GGA-PBEsol gives Rh6Sn5B2 (P-62m, hexagonal) (r2SCAN-optimized geometry) a mean Fermi velocity v_F of 5.38 ×10⁵ m/s.
HSE gives ScGe (Cmcm) (r2SCAN structure, axes c < a < b) a mean Fermi velocity v_F of 6.23 ×10⁵ m/s.